Calculated properties

formula, symmetry, functional, result
RbFeNbSe3, P21/m, r2SCAN meta-GGA, conduction-band effective mass along b 0.38 mₑ; effective electron mass in the c direction 2.3 mₑ
linarite (PbCu(SO4)(OH)2), -, r2SCAN+rVV10, bulk modulus B0 52 GPa
CsRbIn2Br8, "I-4, No. 82", HSE06 hybrid DFT, calculated VBM–CBM gap 4.1 eV
Ti4Nb5In2, "C2/m, No. 12", r2SCAN meta-GGA, mean Bader basin volume V_Bader of Ti 12.9 Å^3; mean Bader basin volume V_Bader of Nb 20.3 Å^3; mean Bader basin volume V_Bader of In 23.5 Å^3